First-principles data

Formula, Symmetry, System, Theory, Result
BaYAuTe3, "Cmcm, No. 63", "gap: HSE06, wavelength: 589, thickness: 500", "an independent-particle absorption spectrum (r²SCAN, shifted to HSE06's gap)", calculated absorption onset offset E_onset − E_g 0.67 eV; 589 nm refractive index 3.44; 589 nm birefringence 0.132
Rh4As, Cmmm, -, r²SCAN, V/N 14.9 Å³ per atom